- elementary step SiH2I2* → SiHI2* + H* on the Si termination of NiSi2(111) at 8.7 nm⁻² Cl precoverage, periodic surface cell of 1.15 square nanometres: RPBE//rev-vdW-DF2 (remark: the surface itself rearranges; the layer rearranges into a higher form than its reference, and a lower one may exist; the reactant is unbound in this method, so this means little) E_TS − E_IS, with the adsorbed reactant as initial state 3.28 eV
- MoO2Cl2 adsorbate on a clean IrO2(110) substrate, molecular adsorption, coverage 0.83 nm⁻²: vdW-DF2 (remark: the thin slab distorts; at best metastable, as a reacted form is lower in r2SCAN+rVV10) shortest O(adsorbate)-Ir(surface) bond length 2.07 angstrom
- V_O near the SiO2/Si0.5Ge0.5(001) interface, Si0.5Ge0.5 strained to Si, 0.4 Å from interface 1 in a-SiO2, coordinated by 2 Si: HISS (remark: one site in one model; shallow levels aren't counted) charge state stable throughout the band gap of Si0.5Ge0.5 0.00 e
- all-amorphous HfO2-on-SiO2 stack, Hf atom (bonded to 5 O at 1.95 to 2.42 Å and 1 F at 2.17 Å; bonded to the added F; 0.7 Å into the amorphous HfO2 from the interface) at an O vacancy with added F (charge +1; 1.2 Å into the amorphous HfO2 from the interface) in a stack: PBEsol ΔSCF on HSE06 geometries (remark: atoms' shifts narrowly missed their lab check; one small model of the interface; includes a wider rearrangement of the stack; the frozen core made Hf's shifts 21% too large in test molecules) Hf 4f chemical shift from the average binding energy in the bulk-like region of the amorphous HfO2 in the absence of the defect 0.49 eV, initial-state part of ΔE_B(Hf 4f) w.r.t. the mean E_B of interior sites in amorphous HfO2 with the defect absent 0.21 eV, core-hole relaxation contribution to the Hf 4f chemical shift vs. the defect-free a-HfO2 interior average 0.28 eV
- amorphous phase of In-Ga-Zn-O with 5:1:6 cation stoichiometry, O atom (bonded to 2 In and 1 Ga; to 3 In without the defect; 3.32 Å from the defect) at interstitial H (charge +1; as a hydroxyl; nearest metals Zn at 2.4 Å, Zn at 2.4 Å, In at 2.6 Å, Ga at 2.7 Å and In at 2.9 Å): r²SCAN (remark: such values missed their lab check; a learned potential made the glass) ¹⁷O QCC (C_Q) 4.75 MHz, asymmetry parameter of the nuclear quadrupole interaction 0.53
- freestanding (111)-oriented nonpolar Pbcn ZrO2 thin film with a thickness of 5 cation layers, reference cell for hkl: 5.0 × 5.6 × 5.2 Å, adsorbate loading per face: 2 H2O per 48 Å²: r²SCAN+rVV10 (remark: not checked against measurements; the Pbcn crystal isn't quite a minimum; the bare film is only metastable; it may have no barrier to the lower form; sensitive to the arrangement of H; only metastable) Δ(E_vac − E_VBM) relative to the bare film (bulk VBM, mean of the two faces) 0.08 eV
- a regular C-C bond with added NH near the interface of SiO2 on the polar faces of 4H-SiC (model 4), 1.1 Å into the 4H-SiC from interface 1, the Si face, (0001), of 4H-SiC against SiO2: HISS (remark: one site in one model; a lower structure may be missing; the defect moves or rebonds away from this site; not checked against measurements) passivation reaction energy (negative if exothermic) exchanging atoms with N2 molecules and H2 molecules (Fermi level at mid-gap of 4H-SiC) -0.04 eV, passivation reaction energy (negative if exothermic) from NH3, releasing H2 (Fermi level at mid-gap of 4H-SiC) 1.18 eV
- reaction Ru(dmpd)2* + O* → Ru(CH3C(CH2)CC(CH2)CH3)(dmpd)* + OH* on Ru(10-11), dmpd: 2,4-dimethylpentadienyl: harmonic transition-state theory on RPBE//rev-vdW-DF2 log10 of the forward rate constant in s⁻¹ at 200 °C, per site at unit coverages 3.6, log10 of the forward rate constant in s⁻¹ at 300 °C, per site at unit coverages 5.3, log10 of the forward rate constant in s⁻¹ at 400 °C, per site at unit coverages 6.5
- monoclinic HfO2 in P21/c, Ca on Hf's site next to a vacancy of O, charge -1, spin 1/2, on the O site with 3 Hf at a mean 2.08 Å, about C1 symmetry, nucleus: O with 3 Hf at 2.09 to 2.22 Å and 1 Ca at 2.33 Å, 4.52 Å from the atom with the most spin: PBEsol on HSE06 geometries isotropic part of the ¹⁷O hyperfine tensor -6.03 MHz, anisotropic part b of the ¹⁷O hyperfine interaction (A∥ = a_iso + 2b) -2.77 MHz, oxygen-17 quadrupole coupling constant (QCC) 1.89 MHz, integrated spin magnetization in the atom's Voronoi volume 0.037 electrons
- cubic diamond (C), iron on a lattice site (FeC), charge -1, spin 1/2, about C3v symmetry, nucleus: Fe with 4 C at 1.75 Å, part of the defect and with the most spin: HSE (remark: transition-metal guests' couplings missed their lab check; the orbital term is left out, and may be large) ⁵⁷Fe principal HFCC (least of the three by magnitude) -22.6 MHz, ⁵⁷Fe hyperfine principal value of intermediate magnitude -22.6 MHz, largest-magnitude principal value of the ⁵⁷Fe hyperfine tensor 44.0 MHz, core-electron contribution to the iron-57 contact hyperfine constant -17.7 MHz
- Ti3SiC2 in P63/mmc, zirconium diffusion by exchange with a vacancy, on the Si sublattice, in a pair with one Si vacancy: RPBE on r²SCAN geometries (remark: not checked against measurements) binding energy of the solute–vacancy pair (positive values mean binding) -0.06 eV
- diffusion of the pair of substitutional Zn and a vacancy on Ru sites along the Σ3 (112)[1-10] symmetric tilt grain boundary in CsCl-type RuAl: GGA-PBEsol (remark: not checked against measurements) point-defect segregation energy from bulk RuAl (negative if exothermic) -0.66 eV